First-principles data

PBEsol gives ZrGe2Si3O12 in P1 (remark: doubtful: the cell and its end members may not have kept one structure) an energy relative to the composition-weighted average of GeSiO$_4$ and ZrSiO$_4$ in their P2 forms of 2.949 meV atom⁻¹.